- amorphous InGaZnO4, O atom (neighbours Zn at 2.04 Å (which has 4 O), In at 2.08 Å (4 O), In at 2.29 Å (6 O), In at 2.45 Å (5 O); 2.83 Å from the defect) at an O vacancy holding one H (charge +1; as H on metal; the missing O was bonded to 1 In and 2 Zn; nearest metals Zn at 2.0 Å, In at 2.1 Å, Zn at 2.3 Å, Ga at 2.8 Å and Ga at 3.0 Å): HSE06 ΔSCF on r2SCAN geometries (remark: not checked against measurements; a learned potential made the glass; without the cell's charged background, about 0.2 eV higher per unit of positive charge) ΔBE(O 1s) relative to the O mean in the defect-free film -0.23 eV